Within DSH, alpha-TeO2 [P41212] is found to have a theoretical widest gap in the density of states around EF of 4.860 eV and a theoretical energy gap between occupied and unoccupied states of 4.860 eV. In experiments on it, the optical gap is 3.75 eV (α).
Within vdW-DF-C09, the ZrNiSi(001) surface [No. 139] (19.4 Å film) is found to have a D(E) averaged from about 0.2 eV below to about 0.2 eV above EF of 0.684 states/eV per atom.
Within HISS+SOC, WNi3 [I4/mmm] is found to have a theoretical energy gap of 0.0 eV.
Bi_Se (site 1 of 2) in 3R-NbSe2 [No. 160] (1 in 32) was studied in rVV10 (remark: doubtful: the cells may differ in a second way, such as a distortion that only some of them made, so their differences needn't come from the stated change), where its D(E) averaged from about 0.4 eV below to about 0.4 eV above EF equals 0.699 states/eV per atom.
the VAlF5(001) surface [No. 71] (3.8 Å film) was studied in r²SCAN, where its maximum local spin moment equals 2.500 μ_B.
N substituting for C (next to 2 Hf and 4 Zr) in Hf5Zr2C7 [I4/mmm] (7.14% N) was studied in HISS, where its D(E) averaged from about 0.4 eV below to about 0.4 eV above EF equals 0.088 states/eV per atom.
Sn substituting for Al in CoNiCuAl [F-43m] (1 in 8) was studied in r²SCAN, where its substitution energy E_sub equals 1.2 eV.
the Mg2NiSi(10-10) surface [No. 194] (3.5 Å film) was studied in HSE12s, where its theoretical energy gap equals 0.0 eV.